Relaxed structures from a DFT study of Se on As's site at the As core of the 30° Shockley partial in GaAs (F-43m)

They can include metastable forms and reference structures, such as a clean host or a free molecule. Learned potentials proposed many of the starting structures, and made any amorphous part.

The defect in the dipole's cell (As287Ga288Se, charge +1), relaxed in r2SCAN:
576
Lattice="21.4436 -19.6645 0.9696 20.3312 19.6645 -0.8532 0 0 16.0337" pbc="T T T"
As 12.495 9.408 -0.36
Ga 28.719 10.212 -0.283
As 17.197 6.134 -0.183
As 24.151 6.119 -0.152
Ga 19.519 6.942 -0.151
Ga 26.456 6.929 -0.205
As 19.49 9.394 -0.163
As 26.424 9.383 -0.208
Ga 14.831 10.216 -0.233
Ga 21.805 10.206 -0.157
As 14.856 12.676 -0.206
As 21.913 2.85 -0.072
Ga 17.266 3.685 -0.117
Ga 24.219 3.667 -0.098
As 21.804 12.661 -0.122
Ga 17.188 13.488 -0.132
Ga 24.111 13.476 -0.147
As 24.133 15.931 -0.073
Ga 22.028 0.398 0.044
As 17.252 15.943 -0.046
Ga 19.581 16.779 -0.017
As 12.972 -0.446 0.146
Ga 15.222 0.422 0.054
Ga 26.862 -2.859 0.236
Ga 12.997 -2.9 0.294
As 29.295 -6.936 0.401
As 31.644 -3.587 0.395
Ga 10.719 -6.321 0.483
Ga 31.624 -6.067 0.495
As 10.779 -3.909 0.498
As 8.386 -7.015 0.604
Ga 6.088 -2.892 0.736
Ga 34 -2.809 0.861
As 6.135 -0.421 0.868
Ga 3.894 0.449 0.971
As 41.223 -0.423 1.102
Ga 38.932 0.411 1.162
As 4.216 2.889 1.205
As 34.163 -0.367 1.28
Ga 6.575 3.694 1.269
As 6.635 6.149 1.369
Ga 34.488 3.744 1.506
As 34.526 6.187 1.536
Ga 8.98 6.933 1.557
Ga 11.329 10.256 1.617
As 11.428 2.815 1.684
As 32.19 2.993 1.675
As 13.69 6.134 1.722
Ga 29.907 6.988 1.672
As 29.891 9.43 1.696
As 9.583 -0.617 1.772
Ga 13.746 3.68 1.799
Ga 27.68 3.673 1.85
As 27.621 6.131 1.79
Ga 16.02 6.948 1.806
As 16.002 9.403 1.785
As 22.961 9.387 1.843
Ga 18.327 10.214 1.839
Ga 25.269 10.197 1.805
As 25.26 12.65 1.837
As 18.435 2.858 1.91
As 25.382 2.853 1.91
Ga 20.749 3.671 1.92
As 20.681 6.123 1.862
Ga 22.993 6.934 1.853
As 18.34 12.669 1.875
Ga 20.658 13.487 1.894
As 23.219 -0.421 2.047
As 30.042 -0.411 1.954
Ga 25.521 0.4 2.008
As 20.709 15.943 1.979
Ga 23.022 16.778 1.963
As 16.28 -0.413 2.113
Ga 11.767 0.407 2.081
Ga 18.58 0.411 2.069
As 18.729 -16.789 2.209
Ga 21.039 -15.956 2.177
As 21.041 -3.685 2.186
Ga 16.414 -2.864 2.215
Ga 23.356 -2.871 2.19
As 21.105 -13.502 2.251
Ga 16.497 -12.672 2.312
Ga 23.424 -12.682 2.262
As 16.502 -10.22 2.335
As 23.449 -10.227 2.289
Ga 18.811 -9.406 2.289
Ga 25.774 -9.413 2.332
As 18.79 -6.953 2.272
As 25.767 -6.957 2.305
Ga 21.103 -6.138 2.256
As 14.12 -3.704 2.306
As 28.052 -3.68 2.284
Ga 30.374 -2.823 2.321
Ga 14.157 -6.159 2.351
Ga 28.094 -6.135 2.377
Ga 9.551 -3.006 2.42
Ga 32.17 0.651 2.376
As 30.45 -10.257 2.484
Ga 11.875 -9.449 2.469
As 11.864 -7.003 2.5
As 32.794 -6.934 2.535
Ga 7.226 -6.203 2.622
As 7.25 -3.757 2.674
Ga 35.136 -6.15 2.757
As 35.192 -3.693 2.843
Ga 7.49 0.423 2.754
Ga 37.547 -2.89 2.938
As 2.831 -0.423 2.98
Ga 0.545 0.422 3.039
As 37.79 -0.437 3.148
Ga 35.506 0.364 3.245
As 7.794 2.834 3.26
As 35.616 2.854 3.46
Ga 10.167 3.594 3.609
As 10.164 6.076 3.595
Ga 33.378 6.983 3.561
As 12.495 9.407 3.65
Ga 31.083 3.842 3.69
As 31.05 6.258 3.68
Ga 12.494 6.935 3.7
Ga 28.733 10.217 3.719
As 14.929 2.858 3.846
As 28.841 2.858 3.841
As 17.191 6.127 3.826
Ga 26.464 6.943 3.8
As 19.491 9.394 3.844
As 26.431 9.395 3.798
Ga 14.828 10.222 3.777
As 14.848 12.683 3.806
As 21.919 2.853 3.934
Ga 17.257 3.674 3.895
Ga 24.221 3.668 3.908
As 24.159 6.122 3.854
Ga 19.514 6.939 3.859
Ga 21.807 10.209 3.851
As 21.816 12.666 3.885
Ga 17.179 13.489 3.882
Ga 24.126 13.487 3.858
As 24.181 15.946 3.933
Ga 22.064 0.403 4.042
Ga 28.913 0.376 3.979
As 17.236 15.944 3.976
Ga 19.563 16.776 3.998
As 19.769 -0.417 4.062
As 26.627 -0.424 4.057
Ga 15.061 0.416 4.086
As 22.182 -16.781 4.174
Ga 17.576 -15.965 4.231
Ga 24.508 -15.949 4.186
As 17.58 -3.69 4.214
As 24.53 -3.692 4.218
Ga 19.883 -2.868 4.183
As 12.734 -0.432 4.199
As 17.638 -13.506 4.299
As 24.582 -13.495 4.269
Ga 19.948 -12.684 4.264
Ga 26.913 -12.681 4.332
As 19.964 -10.227 4.291
Ga 22.281 -9.41 4.289
As 15.329 -6.965 4.339
As 22.265 -6.956 4.269
Ga 17.634 -6.142 4.278
Ga 24.587 -6.145 4.294
Ga 12.943 -2.879 4.296
Ga 26.849 -2.868 4.252
As 13.051 -10.245 4.438
As 26.95 -10.221 4.351
Ga 15.35 -9.415 4.35
As 29.299 -6.933 4.408
As 31.66 -3.584 4.399
Ga 29.285 -9.405 4.46
Ga 10.667 -6.146 4.488
Ga 31.63 -6.067 4.5
As 10.642 -3.664 4.504
As 8.383 -6.997 4.605
Ga 6.165 -2.898 4.727
As 6.415 -0.436 4.822
Ga 34.04 -2.846 4.854
Ga 4.086 0.422 4.942
Ga 32.255 0.646 4.861
As 41.152 -0.424 5.131
Ga 38.863 0.414 5.204
As 4.246 2.877 5.203
As 34.379 -0.433 5.275
Ga 6.592 3.683 5.26
As 6.645 6.142 5.365
Ga 34.51 3.749 5.485
As 34.534 6.19 5.544
As 32.228 2.972 5.638
Ga 8.985 6.934 5.558
Ga 11.329 10.258 5.625
As 11.385 2.791 5.714
As 13.678 6.116 5.735
Ga 29.902 6.998 5.709
As 29.889 9.437 5.713
Ga 13.726 3.655 5.815
Ga 27.671 3.678 5.828
As 27.616 6.135 5.798
Ga 16.012 6.938 5.814
As 15.999 9.396 5.791
Ga 18.326 10.208 5.845
Ga 25.267 10.193 5.813
As 25.255 12.644 5.849
As 30.243 -0.353 5.948
As 18.441 2.858 5.916
As 25.375 2.853 5.919
Ga 20.753 3.671 5.927
As 20.683 6.123 5.868
Ga 22.995 6.932 5.858
As 22.96 9.385 5.85
As 18.344 12.664 5.879
Ga 20.662 13.487 5.897
Ga 18.599 0.411 6.039
Ga 25.484 0.399 6.047
As 20.721 15.943 5.977
Ga 23.035 16.783 5.956
As 16.306 -0.419 6.057
As 23.193 -0.424 6.074
As 18.714 -16.787 6.222
Ga 21.029 -15.954 6.188
As 21.04 -3.687 6.203
Ga 16.418 -2.869 6.205
Ga 23.353 -2.873 6.203
As 21.1 -13.499 6.261
Ga 16.503 -12.669 6.318
Ga 23.419 -12.675 6.271
As 16.504 -10.219 6.346
As 23.449 -10.22 6.297
Ga 18.813 -9.406 6.301
Ga 25.776 -9.405 6.342
As 18.789 -6.953 6.285
As 25.776 -6.947 6.313
Ga 14.163 -6.164 6.343
Ga 21.101 -6.139 6.268
As 14.125 -3.71 6.277
As 28.075 -3.66 6.288
Ga 30.402 -2.786 6.319
Ga 11.626 0.394 6.269
Ga 11.875 -9.452 6.44
As 11.868 -7.008 6.433
Ga 28.105 -6.121 6.384
As 30.451 -10.257 6.49
As 32.791 -6.932 6.546
Ga 7.222 -6.216 6.63
Ga 9.52 -3.005 6.623
As 7.226 -3.775 6.718
Ga 35.131 -6.147 6.777
As 35.176 -3.689 6.879
As 2.87 -0.415 6.917
Ga 37.526 -2.878 6.959
Ga 0.578 0.423 6.994
Ga 7.348 0.442 6.951
As 37.705 -0.419 7.203
As 9.516 -0.612 7.26
Ga 35.409 0.442 7.335
As 7.756 2.859 7.288
As 35.599 2.9 7.481
Ga 10.144 3.611 7.627
As 10.154 6.087 7.606
Ga 33.371 6.986 7.567
Ga 31.085 3.722 7.675
As 31.069 6.177 7.677
Ga 12.489 6.937 7.708
As 12.495 9.409 7.657
Ga 28.72 10.212 7.727
As 28.813 2.882 7.839
As 17.198 6.135 7.833
Ga 26.457 6.93 7.811
As 26.424 9.383 7.806
Ga 14.831 10.216 7.784
As 14.856 12.676 7.812
Ga 29 0.437 7.912
As 14.951 2.857 7.851
As 21.914 2.85 7.945
Ga 17.266 3.685 7.898
Ga 24.219 3.667 7.919
As 24.151 6.12 7.865
Ga 19.519 6.942 7.866
As 19.49 9.395 7.854
Ga 21.806 10.207 7.859
As 21.806 12.662 7.895
Ga 17.188 13.488 7.885
Ga 24.113 13.477 7.866
As 24.144 15.932 7.947
As 26.7 -0.412 8.033
As 17.252 15.943 7.971
Ga 19.581 16.779 7.998
As 19.725 -0.416 8.08
Ga 15.224 0.421 8.065
Ga 22.029 0.399 8.061
As 22.191 -16.782 8.173
Ga 17.577 -15.96 8.247
Ga 24.517 -15.952 8.182
As 17.562 -3.687 8.224
As 24.541 -3.685 8.225
Ga 19.87 -2.866 8.194
As 12.976 -0.449 8.152
As 17.638 -13.502 8.31
As 24.586 -13.498 8.268
Ga 19.948 -12.682 8.275
Ga 26.919 -12.691 8.333
As 19.969 -10.226 8.3
Ga 22.285 -9.408 8.299
As 15.317 -6.963 8.346
As 22.272 -6.953 8.277
Ga 17.625 -6.14 8.288
Ga 24.594 -6.139 8.301
Ga 13 -2.904 8.287
Ga 26.862 -2.859 8.253
As 13.03 -10.225 8.444
As 26.951 -10.228 8.357
Ga 15.34 -9.418 8.359
As 29.295 -6.936 8.418
As 31.643 -3.586 8.411
Ga 29.284 -9.409 8.467
Ga 10.721 -6.32 8.475
Ga 31.624 -6.067 8.512
As 10.778 -3.908 8.479
As 8.388 -7.015 8.607
Ga 6.104 -2.894 8.737
Ga 34 -2.809 8.878
As 6.137 -0.422 8.879
Ga 3.896 0.448 8.986
As 41.223 -0.423 9.117
Ga 38.932 0.411 9.178
As 4.217 2.888 9.221
As 34.162 -0.367 9.296
Ga 6.575 3.694 9.282
As 6.635 6.149 9.385
Ga 34.488 3.743 9.522
As 34.526 6.186 9.552
Ga 8.98 6.934 9.573
Ga 11.329 10.256 9.634
As 11.427 2.817 9.699
As 32.19 2.992 9.692
As 13.69 6.133 9.739
Ga 29.908 6.986 9.688
As 29.89 9.43 9.709
As 9.583 -0.597 9.785
Ga 13.747 3.68 9.813
As 27.621 6.131 9.806
Ga 16.02 6.947 9.823
As 16.002 9.402 9.802
Ga 25.27 10.196 9.819
As 18.434 2.857 9.927
As 25.382 2.853 9.927
Ga 20.749 3.671 9.937
Ga 27.68 3.673 9.866
As 20.681 6.123 9.879
Ga 22.994 6.934 9.869
As 22.962 9.388 9.859
Ga 18.328 10.213 9.855
As 18.341 12.669 9.892
As 25.261 12.651 9.852
Ga 20.659 13.488 9.91
As 30.042 -0.41 9.971
Ga 25.521 0.4 10.025
As 20.709 15.943 9.995
Ga 23.021 16.779 9.975
As 16.28 -0.414 10.127
As 23.22 -0.421 10.064
Ga 11.775 0.41 10.079
Ga 18.582 0.411 10.085
As 18.729 -16.789 10.226
Ga 21.039 -15.957 10.193
As 21.044 -3.686 10.205
Ga 16.422 -2.863 10.231
Ga 23.358 -2.871 10.208
As 21.105 -13.502 10.268
Ga 16.498 -12.674 10.328
Ga 23.424 -12.682 10.278
As 23.449 -10.227 10.305
Ga 18.813 -9.408 10.307
Ga 25.774 -9.413 10.349
As 18.792 -6.954 10.288
As 25.767 -6.957 10.322
Ga 21.105 -6.138 10.273
As 14.121 -3.714 10.303
As 28.052 -3.68 10.301
Ga 9.52 -2.996 10.34
Ga 30.374 -2.823 10.338
As 16.504 -10.223 10.35
Ga 14.174 -6.169 10.367
Ga 28.094 -6.135 10.394
Ga 32.17 0.651 10.393
As 30.449 -10.256 10.501
Ga 11.877 -9.461 10.482
As 11.875 -7.005 10.493
As 32.794 -6.934 10.552
Ga 7.229 -6.21 10.619
As 7.249 -3.762 10.702
Ga 35.136 -6.15 10.774
Ga 7.478 0.429 10.767
As 35.191 -3.693 10.86
Ga 37.546 -2.89 10.954
As 2.83 -0.422 10.995
Ga 0.543 0.423 11.054
As 37.79 -0.437 11.164
Ga 35.506 0.364 11.261
As 7.793 2.836 11.276
As 35.616 2.854 11.477
Ga 10.167 3.593 11.624
As 10.163 6.075 11.611
Ga 33.379 6.98 11.578
Ga 31.083 3.841 11.706
As 31.05 6.258 11.696
Ga 12.494 6.934 11.716
As 12.495 9.407 11.666
Ga 28.738 10.208 11.735
As 17.19 6.124 11.843
Ga 26.466 6.942 11.816
As 26.431 9.398 11.814
Ga 14.828 10.221 11.794
As 14.848 12.683 11.823
As 14.924 2.853 11.863
As 28.841 2.858 11.858
Ga 17.256 3.67 11.911
Ga 24.222 3.669 11.925
As 24.16 6.124 11.871
Ga 19.513 6.937 11.875
As 19.49 9.392 11.861
Ga 21.807 10.208 11.868
As 21.816 12.666 11.902
Ga 17.179 13.489 11.899
Ga 24.128 13.486 11.874
As 24.177 15.947 11.948
Ga 28.914 0.376 11.996
As 21.919 2.853 11.95
As 17.234 15.944 11.992
Ga 19.56 16.776 12.013
As 19.768 -0.417 12.079
As 26.627 -0.424 12.074
Ga 15.067 0.411 12.102
Ga 22.065 0.403 12.059
As 22.181 -16.781 12.191
Ga 17.577 -15.966 12.248
Ga 24.508 -15.948 12.201
As 17.58 -3.691 12.232
As 24.531 -3.692 12.236
Ga 19.884 -2.867 12.2
As 12.721 -0.427 12.213
As 17.639 -13.506 12.315
As 24.582 -13.495 12.285
Ga 19.948 -12.684 12.281
Ga 26.913 -12.681 12.348
As 19.966 -10.227 12.308
Ga 22.282 -9.41 12.306
As 22.266 -6.956 12.287
Ga 17.641 -6.144 12.295
Ga 24.588 -6.145 12.311
Ga 13.02 -2.85 12.301
Ga 26.85 -2.868 12.27
As 26.95 -10.221 12.367
Ga 15.354 -9.422 12.367
As 15.336 -6.97 12.356
As 29.299 -6.933 12.425
As 31.66 -3.584 12.416
As 13.052 -10.245 12.455
Ga 29.284 -9.405 12.477
Ga 10.679 -6.269 12.502
Ga 31.63 -6.066 12.517
Se 10.626 -3.665 12.523
As 8.367 -6.993 12.62
Ga 6.152 -2.88 12.74
As 6.41 -0.426 12.839
Ga 34.04 -2.846 12.871
Ga 32.255 0.646 12.877
Ga 4.077 0.425 12.958
As 41.151 -0.424 13.148
Ga 38.862 0.414 13.221
As 4.244 2.879 13.22
As 34.38 -0.433 13.292
Ga 6.59 3.685 13.277
As 6.645 6.143 13.382
Ga 34.51 3.748 13.502
As 34.535 6.19 13.561
Ga 8.985 6.934 13.575
Ga 11.329 10.258 13.642
As 11.385 2.791 13.731
As 32.228 2.972 13.655
Ga 29.902 6.996 13.727
As 29.888 9.438 13.733
Ga 13.727 3.655 13.834
Ga 27.671 3.678 13.845
As 13.678 6.115 13.751
As 27.616 6.136 13.815
Ga 16.012 6.937 13.831
As 15.999 9.395 13.807
Ga 25.267 10.19 13.832
As 18.44 2.857 13.933
As 25.375 2.853 13.936
Ga 20.752 3.67 13.944
As 20.682 6.122 13.885
Ga 22.995 6.931 13.875
As 22.959 9.384 13.867
Ga 18.326 10.208 13.862
As 25.252 12.642 13.867
As 18.343 12.664 13.896
Ga 20.662 13.486 13.914
As 30.243 -0.353 13.965
As 20.716 15.943 13.992
Ga 23.028 16.785 13.971
As 16.303 -0.419 14.077
As 23.193 -0.424 14.091
Ga 18.599 0.41 14.057
Ga 25.484 0.4 14.064
As 18.714 -16.787 14.239
Ga 21.029 -15.954 14.205
As 21.04 -3.687 14.22
Ga 16.414 -2.868 14.219
Ga 23.353 -2.873 14.22
As 21.1 -13.499 14.278
Ga 16.504 -12.671 14.335
Ga 23.419 -12.675 14.288
As 23.45 -10.22 14.314
Ga 18.814 -9.407 14.318
As 18.79 -6.954 14.304
As 25.776 -6.947 14.331
Ga 21.103 -6.139 14.285
As 14.11 -3.716 14.305
As 28.076 -3.66 14.305
Ga 30.402 -2.786 14.336
Ga 11.635 0.399 14.296
As 16.506 -10.22 14.365
Ga 25.776 -9.405 14.359
Ga 14.177 -6.171 14.358
Ga 28.105 -6.121 14.401
As 30.451 -10.257 14.507
Ga 11.877 -9.462 14.459
As 11.878 -7.007 14.473
As 32.79 -6.933 14.563
Ga 7.221 -6.228 14.664
As 7.195 -3.785 14.728
Ga 35.131 -6.147 14.794
Ga 9.458 -2.984 14.768
As 35.176 -3.689 14.896
As 2.868 -0.414 14.935
Ga 37.526 -2.878 14.976
Ga 0.576 0.423 15.011
Ga 7.331 0.45 14.971
As 37.706 -0.419 15.22
As 9.51 -0.582 15.279
As 7.754 2.863 15.306
Ga 35.41 0.442 15.352
As 35.599 2.9 15.498
As 10.154 6.086 15.622
Ga 33.371 6.987 15.584
Ga 10.146 3.609 15.65
Ga 31.086 3.723 15.692
As 31.069 6.177 15.695
Ga 12.49 6.937 15.726
Ga 29.001 0.437 15.929
As 14.951 2.857 15.87
As 28.813 2.882 15.856
As 26.7 -0.411 16.05
As 19.724 -0.416 16.097
As 22.19 -16.782 16.19
Ga 24.516 -15.951 16.201
As 17.556 -3.685 16.24
As 24.541 -3.685 16.242
Ga 19.865 -2.866 16.207
Ga 17.577 -15.96 16.265
As 17.638 -13.502 16.327
As 24.585 -13.497 16.285
Ga 19.948 -12.682 16.292
As 19.969 -10.226 16.318
Ga 22.285 -9.408 16.316
As 22.272 -6.953 16.295
Ga 17.623 -6.14 16.305
Ga 24.593 -6.139 16.318
Ga 26.919 -12.691 16.351
As 26.951 -10.228 16.374
Ga 15.339 -9.416 16.376
As 15.315 -6.961 16.37
As 13.03 -10.224 16.466
Ga 29.284 -9.409 16.484
